Formula	Case	Theory	Remark	Result
bare Ru(0001) surface	reaction [C2H5O]* + Ru(PhEt)(Et-chd) → [C2H5O]Ru(PhEt)* + Et-chd (Ru(PhEt)(Et-chd) = (1-ethyl-1,4-cyclohexadiene)(ethylbenzene)ruthenium) at a full inhibitor layer of ethanol (bound by EtOH → C2H5O* + ½ H2; 5.7 per nm²), less one molecule per cell,, slab cell with a surface area of 1.57 nm²	optB88-vdW//r2SCAN+rVV10	not checked against measurements; a spectator ligand has slipped on or left its metal	reaction energy between isolated reactants and isolated products -0.43 eV
loss of the N(CH$_{3}$)$_{2}$ ligand from Mo(N(CH$_{3}$)$_{2}$)* to the Mo(321) surface, leaving Mo*	-	r2SCAN+rVV10//rev-vdW-DF2	this method puts whole depositions too far uphill	reaction energy for separately adsorbed reactants and products -0.36 eV
amorphous SiO$_{2}$ with Si-bound CH$_{3}$ groups at an areal density of 4.1 nm⁻²	reaction SiMe3(NMe2) → SiMe3* + NMe2* (opening one of the surface's Si-O bonds; SiMe3(NMe2) = (dimethylamino)trimethylsilane), slab cell with a surface area of 1.45 nm²	HSE06-D3(BJ)//r2SCAN+rVV10	not checked against measurements; may include the release of crowding strain; one patch of a glass that a learned potential made; the slab may have a lower form	reaction energy from the separated reactants to the adsorbed products 0.86 eV